Crystal	Space group	System	Functional	Result
CdHg2ZnTe4	P-4m2	+2% biaxial strain in the (110) plane	PBEsol	energy relative to the unstrained cell 3.273 meV/atom; mean in-plane stress, positive in tension 0.819 GPa
Co3Ga2Ge	Cmmm	+2.4% shear strain between [100] and [001]	MACE-MPA-0 (machine-learned potential)	energy relative to the unstrained cell 1.852 meV/atom; shear stress 2.082 GPa